Simulation summary

We ran r²SCAN on NaPrW₂O₈ (#12) and found that its closest W–O contact distance is 1.77 Å, its closest Na–O contact distance is 2.33 Å and its closest Pr–O contact distance is 2.41 Å.